Calculated properties

r²SCAN+rVV10 gives Al1 In1 O4 Si1 in No. 62 an average volume per atom of 14 Å³/atom. Boltzmann equation in PET-MAD, on a structure that the potential relaxed and DFT didn't gives KCaAs in F-43m (temperature: 300) an average lattice thermal conductivity at 300 K from the Boltzmann transport equation with a machine-learned potential of 1.93 W/(m·K), a lattice thermal conductivity along the most conductive direction at 300 K from the Boltzmann transport equation with a machine-learned potential of 1.93 W/(m·K), a phonon thermal conductivity κ_ph in the direction where it is lowest, from the Boltzmann equation with an ML potential at 300 K of 1.93 W/(m·K), a κ_ph anisotropy ratio (max/min, 300 K, MLFF + BTE) of 1.00, a κ_L,avg (300 K, isotopically pure, BTE, MLIP) of 1.94 W/(m·K) and an average phonon linewidth as a percentage of frequency at 300 K from a BTE calculation with a machine learning potential (MLP) of 6.2 %. DD-r²SCANH with spin-orbit coupling predicts that La2 Li1 O6 Sb1 in No. 14 has a bandgap difference (lowest direct − fundamental, DD-r2SCANH) of 0.26 eV. HSE06, on the structure from r²SCAN, of the electrons alone, at long wavelengths gives Be1 Bi1 F7 Hg2 in No. 1 a HSE06 refractive index of 1.735 and a HSE06 birefringence of 0.304.